Simulation summary

At the r2SCAN+rVV10 level, I-42d ZnSiAs2 (110)/P-4m2 Si3Ge (112) [diamond structure (110)] (remark: not checked against measurements) shows a valence offset (film less substrate) of -0.32 eV and a conduction offset (film less substrate) of 0.55 eV.
According to r2SCAN+rVV10, I41/amd BaCu2O2 (112) with an I4/mcm Ta2Si (101) overlayer has a shortest distance across of 1.89 Å and an interface dipole of 0.54 eV.
According to r2SCAN+rVV10 with HSE06 band edges, P42/nmc Zn3P2 (001) contacted by P4/mmm CoPt (001) (remark: this method failed a lab check: a barrier's change between two metals on one substrate) has an electron barrier of 0.87 eV and a hole barrier of 0.30 eV.
According to r2SCAN+rVV10, P4/mmm TiAl(101) on I-42m Zr3GeO8(101) (remark: this method failed a lab check: work of separation) has a work of separation of 2.07 J/m².
At the r2SCAN+rVV10 level, the Ag (111)/single-layer ZrSe2 junction shows a unrelaxed work of separation of 0.817 J/m², a spacing of 2.613 Å, a work function of the contact of 4.516 eV and a change of vacuum level on adding the sheet of 0.490 eV.
At the r2SCAN meta-GGA level, Rh2Si on Si(001), with segregated C shows an interface energy of 0.57 J/m².
According to r2SCAN+rVV10, P63/mmc Ru (10-11) with a Pmc21 ScAlN2 (110) overlayer (remark: this method missed its lab check) has a static permittivity of the film's bulk crystal along the normal of 10.3 and an electronic permittivity of the film's bulk crystal along the normal of 5.37.
According to dielectric-dependent PBE0, a 4H-SiC channel with an a-Sr0.6Ti0.4O1.02N0.25 dielectric (remark: a learned potential made the glass) has a calculated insulator gap of 4.726 eV.